[r²SCAN+rVV10] bilayer of GaSe-type Ga2SSe (Se-Ga-Ga-S from the bottom) on GaS with its upper layer shifted 7/12 of the cell's long diagonal from AbbA AccA stacking, sites lettered from the bottom, anions in capitals, strained to a common lattice, AbbA BaaB is at 1/3 (remark: not checked against measurements): energy relative to AbbA BaaB stacking = 10.28 meV per unit cell, interlayer spacing between the facing atomic planes = 3.335 Å, electrostatic potential step (vacuum above minus below) = -212.8 mV
[r²SCAN on r²SCAN+rVV10 geometries] pristine copper (100) substrate, surface Cu atom (bonded to 9 Cu, and to N of the adsorbate; 0.3 Å above the adsorbate-free surface's top heavy atom; one of 2 alike) beside intact adsorbed HfCp(NMe2)3, coverage 0.99 per nm²: Bader charge of Cu (ground state) = 0.12 e, Bader charge of Cu (with the core hole, counting its charge) = 0.60 e
[HSE06 on r²SCAN geometries] amorphous indium-zinc oxide (1:1 In:Zn), In atom (bonded to 5 O; to 6 O without the defect; 2.05 Å from the defect) at an O vacancy (charge 0; the missing O was bonded to 2 In and 2 Zn; nearest metals In at 1.7 Å, In at 2.0 Å, Zn at 2.1 Å, Zn at 2.5 Å and In at 3.6 Å) (remark: such values missed their lab check, which had only other elements; a learned potential made the glass): quadrupole coupling C_Q of ¹¹⁵In = 164 MHz
[PW6B95-D3(BJ)//ωB97X-D3(BJ)] abstraction IrF6(g) + GeH3(g) → IrF5(g) + GeH3F(g) (remark: the same calculation in ωB97M-V missed its lab check on transition metals' reaction enthalpies; a ground state's spin is unsure; strong spin-orbit coupling is left out): reaction enthalpy at 298 K = -209.4 kJ/mol
[HSE06-D3(BJ)//r²SCAN+rVV10 with a ωB97M-V cluster correction] slab of Si(110) whose top-layer atoms are each capped with one H, etch step (*Si)(*SiH)SiF2 + F2(g) → (*Si)SiF3 + *SiHF (F2 breaking the Si-Si chain bond; once the site has reacted with 1 HF), 1.25 nm² cell (remark: not checked against measurements; the molecule's second half may instead land elsewhere or escape): reaction energy (from the separated reactants to the product) = -7.67 eV
[r2SCAN meta-GGA] SiC in P63mc, cleavage through a sheet of interstitial H in the (0001) plane, 4H polytype, 6.1 H per nm² or 1 per 2 primitive cells of the plane, neutral cell, cut between atomic planes 1.89 Å apart, with Si outermost on one side and C on the other (remark: on a k-mesh that may miss the band edges): calculated band gap (at a rigid opening of 2.2 Å) = 0.00 eV
[PW6B95-D3(BJ)//ωB97X-D3(BJ)] product complex of the gas-phase protolysis Mo(N(CH3)2)4 + HCOOH → Mo(N(CH3)2)3(HCOO) + HN(CH3)2, singlet (remark: not checked against measurements): enthalpy at 298 K relative to the separated reactants = -110.5 kJ/mol
[rev-vdW-DF2] pristine (111) facet of Au, ordered monolayer of the amine C6H7N (R-NH2 → RNH2*, R = phenyl), 4.58 molecules per nm², 2 per cell (remark: not checked against measurements; without the herringbone reconstruction; no molecule is bonded to the surface): reaction energy per molecule (from the uncoated surface and the gas, negative if favourable) = -0.79 eV, reaction energy per area (from the uncoated surface and the gas, negative if favourable) = -3.6 eV/nm²
[HSE06 hybrid DFT] BN in F-43m, interstitial Pd, in the lowest form on its migration path (remark: not checked against measurements): relaxation volume (charge 0) = 22.0 Å³
[HSE06+D3(BJ)] hydrogen interstitial (H_i) in the vicinity of the monolayer WSe2/a-Al2O3 interface, 0.4 Å into the monolayer WSe2 from interface 2, bonded to 1 O at charge +1, bonded to 1 Al at charge -1 (remark: one site in one model; a metastable level; includes a wider rearrangement of the stack; not converged with the cell's size; a charge may be bound only by the small cell; this method missed its lab check; includes rebonding): vertical level above valence band of monolayer WSe2 (charge 0 to -1) = 1.42 eV, relaxation energy after the vertical transition (charge 0 to -1) = 1.36 eV, mass-weighted displacement ΔQ between the charge states (0/-1) = 8.4 amu^½ Å
[DFT (PBEsol)] (101)-oriented alpha-cristobalite SiO2 with 4.9 Q3 Si-OH surface sites per nm², band of the symmetric B-O stretch of OH bonded to B (mixed with the Si-O stretch of O bonded to B and Si; motion of the slab's own bonds; one mode per cell) at the reacting site before the step B-O-H* + Hf(NMe2)4 → B-O-Hf(NMe2)3* + HNMe2 (earlier: BCl3 binds at O-H and loses Cl as HCl, then H2O replaces the grafted group's Cl with OH, releasing HCl (twice)), 1.6 nm² cell: mean length of the stretching bonds = 1.378 Å
[HSE06 hybrid DFT] beta-Ga2O3 in C2/m, Ir at the Ga position, on the Ga site with 6 O neighbours at a mean 2.00 Å, net spin 1 μB at charge +1 and 0 μB at charge 0: mass-weighted displacement ΔQ between the charge states (+1/0) = 1.25 amu^½ Å, largest displacement of an atom between the charge states (+1/0) = 0.08 Å
[optB88-vdW//rev-vdW-DF2] the reaction Co(Me-amd)2* → Co(Me-amd)* + Me-amd* on Co(0001), Me-amd: N,N'-dimethylacetamidinate (remark: this method puts whole depositions too far uphill): reaction energy (each species adsorbed separately) = 0.07 eV
[HSE06 hybrid DFT] zinc-blende InP in F-43m, O on P's site next to Si on In's site, charge +1, spin 1/2, about Cs symmetry, nucleus: O with 1 Si at 1.62 Å and 1 In at 2.27 Å, part of the defect, 3.2 Å from the atom with the most spin (remark: this charge is never the stable one): isotropic ¹⁷O hyperfine coupling a = -123 MHz, axial ¹⁷O hyperfine coupling b (A∥ = a + 2b) = -4.79 MHz, quadrupole coupling eQVzz/h of ¹⁷O = -4.85 MHz, field-gradient asymmetry η = 0.35, net spin on the atom (in its Voronoi cell) = 0.086 electrons, net s spin on the atom (in its PAW sphere) = 0.014 electrons
[r²SCAN+rVV10] borophosphosilicate glass with three B and two P to 14 Si (modelled as Si28B6P4O75), reaction P-O + HCl → P-Cl + H-O of one molecule with one P-O bond, at one 1.56 Å bond picked as typical, with the attacked P bonded to 4 O, and the leaving O to 1 P and 1 Si at an angle of 138° to the bond, in the product (remark: the glass is a bond-switching model): distance from the attacked P to the leaving O = 3.25 Å, distance from the attacked P to the molecule's Cl = 1.96 Å, distance from the molecule's Cl to the transferred H = 3.14 Å, distance from the leaving O to the transferred H = 0.97 Å
[HSE06 hybrid DFT] phosphorus on the silicon site near the Si4O5N2/silicon(001) interface, 1.6 Å into the amorphous Si4O5N2 from interface 2, at a site bonded to 1 N + 3 O (remark: one site in one model; one charge is only metastable; includes a wider rearrangement of the stack; this method missed its lab check; includes rebonding): mass-weighted displacement ΔQ between the charge states (+1/-1) = 14.8 amu^½ Å